[optB88-vdW//rev-vdW-DF2] Si-terminated NbSi₂(101̄2) with 5.2 I per nm² preadsorbed plus a further adsorbed I atom, surface cell area 1.53 nm² (remark: the same calculation in rev-vdW-DF2 missed its lab check on clean surfaces): surface binding energy of the adsorbate, Eb (negative if bound) = -2.58 eV, ΔE_ads relative to the clean surface (positive = weaker adsorption) = 0.19 eV
[r2SCAN] Mn substituting for Al at the Σ7 (321)[-111] symmetric tilt grain boundary in CsCl-type RuAl, substituting on the most open Al site, one solute atom per 1.00 nm² (remark: not checked against measurements): E_seg vs. substitutional solute in bulk RuAl (E_seg < 0: segregation favored) = 0.07 eV
[r2SCAN] SiO₂ on pseudomorphic Si₀.₅Ge₀.₅(001) with the in-plane lattice constant of Si, Si dangling bond (backed by two Si and one Ge, a centre of the Pb family) near the interface, 0.9 Å into the Si0.5Ge0.5 from interface 1, total charge 0, reaction: Si-Cl + H2O → Si-OH + HCl (remark: one path at one site in one model; only H's modes are counted, with one too many at the saddle; not checked against measurements): change in forward barrier height due to zero-point energy, for hydrogen = -0.031 eV, ZPE correction to Ea,fwd with D in place of H = -0.022 eV, zero-point energy correction to the reverse barrier for hydrogen = 0.082 eV, ΔZPE of the reverse barrier with deuterium = 0.058 eV, ΔZPE of reaction for H = -0.113 eV, change in reaction energy due to zero-point energy, deuterated = -0.080 eV
[HSE06] monoclinic HfO2 (P21/c), S on O's site next to interstitial Cu, charge 0, spin 1/2, on the O site with 3 Hf at a mean 2.08 Å, about C1 symmetry, nucleus: Hf with 7 O at 2.03 to 2.29 Å, 4.4 Å from the atom with the most spin (remark: hardly checked against measurements for such a metal; this charge is never the stable one; the orbital term is left out, and may be large; the isotropic part lacks core polarization): ¹⁷⁷Hf principal hyperfine coupling constant (smallest in magnitude) = 40.3 MHz, ¹⁷⁷Hf HFC principal value Aii (second largest in magnitude) = 40.9 MHz, largest-magnitude principal value of the ¹⁷⁷Hf hyperfine tensor = 44.2 MHz